Computed values

compound & symmetry & method & remark & ΔH$_{mix}$ relative to CuHg$_2$GaTe$_4$ (I-42m) and CuHg$_2$GaS$_4$ (I-42m) [meV/atom] \\
\hline
monoclinic GaHg$_2$CuTe$_2$S$_2$ & C2 & DFT-LDA & doubtful: it includes the strain energy of another functional's geometry & 19.54 \\
monoclinic GaHg$_2$CuTe$_3$S & Cm & optPBE-vdW & - & 15.54 \\